Computed values

1. Al4GeSiS10 (Pmn21), +0.8% biaxial strain in the (001) plane: PBE lattice parameter a 7.237 Å, lattice parameter b 10.05 Å, cell length c 9.743 Å, calculated density 2.481 g/cm3, mean nearest-neighbour distance 2.232 Å, shortest Al nearest-neighbour distance 2.248 Å
2. NiAuSn8 (C222), -1% biaxial strain in the (001) plane: LDA lattice parameter a 6.273 Å, lattice parameter b 11.22 Å, cell length c 6.402 Å, calculated density 8.880 g/cm3, mean nearest-neighbour distance 2.679 Å, shortest Ni nearest-neighbour distance 2.655 Å
3. Sc-Mn-Al compound ScMn2Al9 (P6/mmm, hexagonal): PBE lattice parameter a 8.591 Å, cell length c 2.969 Å
4. titanium nickel silicide (Ti3NiSi4) (Pm, monoclinic), +0.75% (001) biaxial strain: PBEsol lattice parameter a 4.976 Å, lattice parameter b 3.900 Å, cell length c 5.839 Å, calculated density 4.746 g/cm3, mean nearest-neighbour distance 2.436 Å, shortest Ni nearest-neighbour distance 2.281 Å
5. lithium tantalum niobium oxide (Li2TaNbO6) (R-3, rhombohedral): LDA lattice parameter a 5.108 Å, cell length c 13.66 Å, calculated density 6.194 g/cm3, mean nearest-neighbour distance 1.956 Å
6. Zn2SSe (P3m1, trigonal), -0.75% [11-20] uniaxial strain: PBE lattice parameter a 3.949 Å, cell length c 6.493 Å, calculated density 4.602 g/cm3, mean nearest-neighbour distance 2.389 Å, shortest Zn nearest-neighbour distance 2.359 Å, longest Zn–neighbour distance in the first coordination sphere 2.488 Å
7. RbNiGeO4 (Pna21): PBE+U lattice parameter a 8.947 Å, lattice parameter b 9.460 Å, cell length c 5.609 Å
8. Lu-Ag-Tl compound Lu2AgTl (Fm-3m, cubic), 3 GPa: PBEsol lattice parameter a 7.091 Å, calculated density 12.34 g/cm3, mean nearest-neighbour distance 3.070 Å, shortest Tl nearest-neighbour distance 3.070 Å, longest Tl–neighbour distance in the first coordination sphere 3.070 Å, volumetric change -3.450 %